r²SCAN+rVV10 gives H2 adsorbed on a full inhibitor layer of bis(dimethylamino)dimethylsilane (bound by SiMe2(NMe2)2 + H* → SiC4H12N* + C2H7N; 2.1 per nm²) on OH-terminated amorphous SiO2 (4.1 OH nm⁻²) (supercell area of 1.45 nm²) (remark: this method missed its lab check on layers' densities and losses; one patch of a glass that a learned potential made; the slab has a lower form) an adsorption energy of the intact molecule, negative when bound of -0.07 eV.
HSE06 ΔSCF on r²SCAN geometries predicts that an O atom (neighbours Zn at 1.98 Å (which has 4 O), In at 2.06 Å (5 O), In at 2.07 Å (5 O), In at 2.48 Å (6 O); 2.63 Å from the defect) at an O vacancy holding one H (charge +1; as H on metal; the missing O was bonded to 3 In and 1 Ga; nearest metals Ga at 1.9 Å, In at 2.2 Å, In at 2.4 Å, In at 2.6 Å and Zn at 3.3 Å) in reduced-density amorphous InGaZnO4 (ρ = 5.53 g cm⁻³) (remark: not checked against measurements; a learned potential made the glass; includes a lasting rearrangement of the glass; without the cell's charged background, about 0.2 eV higher per unit of positive charge) has an O 1s BE shift vs. mean O BE of the defect-free film of -0.05 eV.